Calculated properties

DD-PBE0 on HSE06 geometries gives the lanthanum–fluorine complex (La_Hf–F_O) in polar orthorhombic HfO2 (Pca21) (charge -1, spin 1/2, on the O site with 3 Hf at a mean 2.10 Å, about C1 symmetry, nucleus: Hf with 7 O at 2.03 to 2.26 Å, 5.74 Å from the atom with the most spin) (remark: this charge is never the stable one; the electron may be partly the host's own) a net spin on the atom (in its Voronoi cell) of 0.004 electrons.